Computed values

hexagonal aluminum nitride (space group P6$_3$mc), (10$\bar{1}$0) cleavage through a layer of substitutional Cd on Al sites, WZ phase, Cd coverage of the plane 1.62 nm⁻² = 1 per 4 primitive surface cells, cell charge q = 0, interlayer distance at the cut 1.79 Å, both surfaces Al–N terminated / r²SCAN+rVV10 on r²SCAN geometries (remark: not checked against measurements) / W$_{sep}$(with Cd) − W$_{sep}$(pure) per Cd atom for rigid cleavage: -1.96 eV / maximum traction under rigid separation (estimated at the r2SCAN peak-traction opening): 42.1 GPa / relative shift of the maximum traction from the pure-crystal value, estimated at the opening of maximum traction in r2SCAN: -7.2 %